*CHCCHCHCCH$_{2}$C + *O → *CCH$_{2}$CCHCHCC + *OH on Ir(100)
functional: harmonic transition-state theory on rev-vdW-DF2
remark: this method missed its lab check on barriers
lg(k$_{f}$/s⁻¹) at 200 °C, site-normalised, unit coverages: -0.5
lg(k$_{f}$/s⁻¹) at 300 °C, site-normalised, unit coverages: 1.9
lg(k$_{f}$/s⁻¹) at 400 °C, site-normalised, unit coverages: 3.6
base-10 logarithm of the per-site reverse rate constant in s⁻¹ at 300 °C and unit coverages: 4.1

the reaction Rh(EtCp)(chd)* → Rh(cyclo[C(CHCH3)CHCHCHCH])(chd)* + H* on Rh(100), chd: 1,3-cyclohexadiene
functional: harmonic transition-state theory on r²SCAN+rVV10//rev-vdW-DF2
remark: the same calculation in rev-vdW-DF2 missed its lab check on barriers
log10 of the rate constant of the forward reaction in s⁻¹ at 200 °C: 11.4
log10 of the rate constant of the forward reaction in s⁻¹ at 300 °C: 11.6
log10 of the rate constant of the forward reaction in s⁻¹ at 400 °C: 11.8
log10 of the reactive sticking probability at 300 °C: 0.0

the reaction Mo(CH2CHCHCH2)3* → Mo(CH2CHCHCH2)2* + CH2CHCHCH2* on Mo(110) precovered with 1.7 CH2CHCHCH2 per nm², 1.75 nm² cell
functional: harmonic transition-state theory on rev-vdW-DF2
remark: this method missed its lab check on clean surfaces' barriers; the barrier may be far too high, as the path may not begin at the reactant's lowest pose; a lower path, on which other bonds change too, may exist; only an estimate, as no saddle converged; may be too fast, as any rise to the separated fragments isn't counted
log10 of the rate constant of the forward reaction in s⁻¹ at 200 °C: -12.4
log10 of the rate constant of the forward reaction in s⁻¹ at 300 °C: -7.8
log10 of the rate constant of the forward reaction in s⁻¹ at 400 °C: -4.5

surface reaction H$_{2}$O* → OH* + H* over Ru(10$\bar{1}$5) at a Me-amd coverage of 2.4 per nm², 1.69 nm² cell, Me-amd: N,N'-dimethylacetamidinate
functional: harmonic transition-state theory on RPBE//rev-vdW-DF2
log10 of the rate constant of the forward reaction in s⁻¹ at 200 °C: 8.8
log10 of the rate constant of the forward reaction in s⁻¹ at 300 °C: 9.5
log10 of the rate constant of the forward reaction in s⁻¹ at 400 °C: 10.0
base-10 logarithm of the per-site reverse rate constant in s⁻¹ at 300 °C and unit coverages: 5.4